First-principles data

DFT-r2SCAN run on low-density amorphous structure of InGaZnO4 at 5.24 grams per cubic centimetre, O atom (neighbours Zn at 1.81 Å (which has 3 O), Ga at 1.84 Å (4 O), In at 2.07 Å (4 O); 2.31 Å from the defect) at an O vacancy (charge +2; the missing O was bonded to 2 In and 2 Zn; nearest metals In at 2.4 Å, Zn at 2.4 Å, Zn at 2.5 Å, In at 2.7 Å and Ga at 3.4 Å) (remark: not checked against measurements; a learned potential made the glass; without the cell's charged background, about 0.2 eV higher per unit of positive charge; with the core hole its sign may differ) finished: initial-state O 1s binding-energy shift (relative to its element's mean in the defect-free film) = 0.75 eV, initial-state O 1s binding-energy shift (relative to the same atom without the defect) = 0.88 eV
DFT-r2SCAN run on indium gallium oxide (amorphous, 2 In per 1 Ga), O atom (bonded to 3 In and 1 Ga; 3.75 Å from the defect) at interstitial H (charge +1; as a hydroxyl; nearest metals Ga at 2.4 Å, In at 2.7 Å, Ga at 2.8 Å, Ga at 3.0 Å and In at 3.2 Å) (remark: not checked against measurements; a learned potential made the glass; without the cell's charged background, about 0.2 eV higher per unit of positive charge; with the core hole its sign may differ) finished: initial-state O 1s binding-energy shift (relative to its element's mean in the defect-free film) = 0.22 eV, initial-state O 1s binding-energy shift (relative to the same atom without the defect) = 0.11 eV